DFT results

Compound; Space group; Case; Functional; Remark; Result
hexagonal SrCuSb (10-12); #194; top layer CuSb, then 2 Sr; r²SCAN+rVV10; -; workfunction 3.44 eV
monoclinic MnPdO4; #12; -; r²SCAN+U+rVV10; -; "exfoliation energy per unit area 22.9 meV/Å²; E_exfol/atom 58 meV per atom; E_exf (lower-energy stacking) 23.4 meV/Å²; IE (monolayer) 8.29 eV"
GaAs; -; pair made of a Ga-on-As antisite defect and an O-on-As substitution; HSE; at or just beyond a band edge in HSE06; "(2+/+) level relative to the valence band maximum -0.09 eV; (2+/+) level's depth below the conduction band minimum 1.44 eV"
Cu2V2O7; P-1; (001) surface, ending in Cu over O; r²SCAN; -; "energy of the lowest unoccupied surface state below the CBM 0.55 eV; tensile surface stress τ averaged over in-plane directions -1.4 N/m"
AlAs; -; pair made of a Si-on-Al substitution and a Si-on-Al substitution; r²SCAN; -; (2+/0) level relative to the valence band maximum 1.48 eV
Zr3SiO8; I-42m; N on O's site, site 8i at 0.2 0.2 0.42; r²SCAN with HSE06 band edges; -; "unpaired-spin count for q = +3 0.00; unpaired-spin count for q = +2 1; unpaired-spin count for q = +1 0.00; unpaired-spin count for q = 0 1; unpaired-spin count for q = -1 0.00"
low-temperature monoclinic BaBiO3; #14; N-on-O substitution, 4e site, x = 0.19, y = 0.25, z = 0.46, in the growth limit that most favours the defect; r²SCAN with HSE06 band edges; further charges may be stable; "energy of formation for net charge +1 with the electron chemical potential at the VBM 3.94 eV; energy of formation for net charge -1 with the electron chemical potential at the VBM 4.99 eV"
orthorhombic BaTi4O9; #59; missing Ti atom, crystallographic site 4e, x/a = 0.25, y/b = 0.54, z/c = 0.69; r²SCAN with HSE06 band edges; -; "unpaired-spin count for q = +2 0.00; unpaired-spin count for q = +1 1; unpaired-spin count for q = 0 2; unpaired-spin count for q = -1 1; unpaired-spin count for q = -2 0.00; unpaired-spin count for q = -4 0.00"
low quartz (SiO2); -; pair made of an Al-on-Si substitution and F in an interstitial position; HSE; "Al_Si–F_i(0) can rearrange into a lower defect; Al_Si–F_i can rearrange into a lower defect"; "(+/0) level relative to the valence band maximum 0.11 eV; (+/0) level's depth below the conduction band minimum 7.68 eV; (0/-) level relative to the valence band maximum 2.40 eV; (0/-) level's depth below the conduction band minimum 5.38 eV"
α-Y2Si2O7 (001); -; top layer O, then 2 O, from the bulk band edges; r²SCAN; -; ionisation energy 6.61 eV
TiCrAs; P-62m; (10-10) surface, ending in Ti over As; r²SCAN; -; surface energy 1.75 J m⁻²
Cu0.5Ag0.5AlS2; #122; statistically disordered mixed crystal; r²SCAN; -; "avg. NN spacing (Cu–S) 2.34 Å; avg. NN spacing (Ag–S) 2.53 Å"
orthorhombic MgSe2O5 (110); #60; top layer O, then Mg, from the bulk band edges; r²SCAN; -; CBM depth below vacuum 3.03 eV
SrMgSbF; P4/nmm; Co on Mg's site; r²SCAN with HSE06 band edges; further charges may be stable; full width at half maximum of the emission band at 300 K for hole capture at charge -1 0.33 eV
tetragonal AgAl3As2Se2 (001); #115; top layer half a plane of Ag, then Se, from the bulk band edges; HSE; -; CBM depth below vacuum 3.26 eV
m-HfO2; -; pair made of a C-on-O substitution and a S-on-O substitution; HSE; a level of C_O–S_O may be missing; "net spin magnetic moment ms at defect charge +2 0 μ_B; net spin magnetic moment ms at defect charge +1 1 μ_B; net spin magnetic moment ms at defect charge 0 0 μ_B; net spin magnetic moment ms at defect charge -2 0 μ_B"